{"compound": "TaW", "space_group": "Fd-3m", "method": "LDA", "theoretical VBM–CBM gap [eV]": 0.00}
{"compound": "BaPdAg2Ga4", "space_group": "R-3m, rhombohedral", "method": "r2SCAN", "theoretical VBM–CBM gap [eV]": 0.00}